Simulation summary

When rhombohedral Sn2Pb3STe4(11-20) surface in R3m (4.4 Å thick) is calculated with LDA, the conduction band minimum below the vacuum level is 3.70 eV.
When a 2D sheet of trigonal As (arsenic) in P-3m1 (2 ML) is calculated with HSE06+D3(BJ), the conduction band minimum below the vacuum level is 3.95 eV.
When rhombohedral CdNa4As2(11-20) surface in R-3m (10.2 Å thick) is calculated with HSE, the conduction band minimum below the vacuum level is 2.87 eV.
We ran HSE on a (100)-oriented surface of monoclinic TlSbF6 (thallium hexafluoroantimonate) in C2/m (7.6 Å thick) and found that its conduction band minimum below the vacuum level is 3.72 eV.
When α-cristobalite germanium dioxide(001) surface (5.4 Å thick) is calculated with r2SCAN+D3(BJ), the conduction band minimum below the vacuum level is 5.61 eV.
We ran r²SCAN on rhombohedral TlLaSeTe(11-20) surface in R3m (8.9 Å thick) and found that its conduction band minimum below the vacuum level is 2.74 eV.
When rhombohedral Al4InAsSb4(11-20) surface in R3m (8.7 Å thick) is calculated with HSE, the conduction band minimum below the vacuum level is 3.91 eV.
We ran HSE on tetragonal TaNa2RbSe4(100) surface in I-42m (3.8 Å thick) and found that its conduction band minimum below the vacuum level is 3.11 eV.
We ran r2SCAN+D3(BJ) on a 2D sheet of monoclinic Sn3Hf2Se10 in C2/m (2 ML) and found that its conduction band minimum below the vacuum level is 5.85 eV.
When a 2D sheet of Zr2S3Se is calculated with optPBE-vdW, the conduction band minimum below the vacuum level is 5.38 eV.
When monoclinic AuLa2P2O(110) surface in C2/m (11.9 Å thick) is calculated with r2SCAN+D3(BJ), the conduction band minimum below the vacuum level is 2.39 eV.
We ran r²SCAN on trigonal SiSn(10-10) surface in P-3m1 (H-terminated 7.3 Å slab) and found that its conduction band minimum below the vacuum level is 3.57 eV.
When the (010) surface of LiMnF4 in P21/c (11.6 Å film) is calculated with HISS, the conduction band minimum below the vacuum level is 4.91 eV.
We ran GGA-PBEsol on tetragonal Cs2AsF5(100) surface in I4mm (13.2 Å thick) and found that its conduction band minimum below the vacuum level is 1.65 eV.
When a (100)-oriented surface of orthorhombic Sr2CeO4 (distrontium cerate) in Pbam (12.1 Å thick) is calculated with r²SCAN, the conduction band minimum below the vacuum level is 2.90 eV.
We ran N12 on tetragonal ScGeSe(100) surface in P4/nmm (7.3 Å thick) and found that its conduction band minimum below the vacuum level is 4.54 eV.
When rhombohedral HgCaBr2(11-20) surface in R-3m (4.1 Å thick) is calculated with r²SCAN, the conduction band minimum below the vacuum level is 2.32 eV.
When trigonal Ca2H3Br(10-10) surface in P-3m1 (10.0 Å thick) is calculated with SCAN, the conduction band minimum below the vacuum level is 1.14 eV.
When the (11-20) surface of InAl2NAs2 in P3m1 (7.7 Å film) is calculated with HSE, the conduction band minimum below the vacuum level is 4.11 eV.
We ran HSE on rhombohedral CoBaF6(11-20) surface in R-3m (7.3 Å thick) and found that its conduction band minimum below the vacuum level is 7.27 eV.
When trigonal Pb6Se5Te(10-10) surface in P-3m1 (7.5 Å thick) is calculated with r²SCAN, the conduction band minimum below the vacuum level is 4.06 eV.
We ran r²SCAN on tetragonal GaInNa2Se4(100) surface in I-4 (13.4 Å thick) and found that its conduction band minimum below the vacuum level is 4.10 eV.
We ran WC on a (010) slab of ZnBeS2 (~12 Å slab cut parallel to {10-10} of the hexagonal parent structure, with Se occupying the outermost S sites) and found that its conduction band minimum below the vacuum level is 3.03 eV.
When a (110)-oriented surface of tetragonal CdGeN2 (cadmium germanium nitride) in I-42d (6.9 Å thick) is calculated with r²SCAN, the conduction band minimum below the vacuum level is 4.46 eV.